crystal  space group  theory  result
Sb₃SeZr₅  No. 193  r2SCAN  distance between the nearest zirconium and selenium atoms 2.73 angstrom; distance between the nearest zirconium and antimony atoms 2.93 angstrom
As₄Fe₃Rh  No. 6  r2SCAN  distance between the nearest iron and arsenic atoms 2.35 angstrom; distance between the nearest rhodium and arsenic atoms 2.44 angstrom
LaRh₆Sb₃Si  No. 187  r2SCAN  distance between the nearest rhodium and silicon atoms 2.46 angstrom; distance between the nearest rhodium and antimony atoms 2.60 angstrom; distance between the nearest lanthanum and antimony atoms 3.19 angstrom
GaHf₂Pt₂Sb  No. 122  r2SCAN  distance between the nearest hafnium and platinum atoms 2.65 angstrom; distance between the nearest platinum and gallium atoms 2.69 angstrom; distance between the nearest platinum and antimony atoms 2.73 angstrom
K2NpI4Cl2  C2/m  r²SCAN+U  distance between the nearest neptunium and chlorine atoms 2.59 angstrom; distance between the nearest neptunium and iodine atoms 3.01 angstrom; distance between the nearest potassium and chlorine atoms 3.19 angstrom
La2Pd2Ge3  Cmcm  r2SCAN  shortest Ge–Ge bond length 2.52 angstrom; distance between the nearest palladium and germanium atoms 2.63 angstrom; distance between the nearest lanthanum and palladium atoms 3.10 angstrom; distance between the nearest lanthanum and germanium atoms 3.13 angstrom
Al₃C₅Ti₃  No. 194  r2SCAN  distance between the nearest aluminum and carbon atoms 1.85 angstrom; distance between the nearest titanium and carbon atoms 2.17 angstrom
SrCa2ZnN  P4/mmm  r²SCAN+rVV10  distance between the nearest calcium and nitrogen atoms 2.44 angstrom; distance between the nearest strontium and nitrogen atoms 2.60 angstrom; distance between the nearest strontium and zinc atoms 3.45 angstrom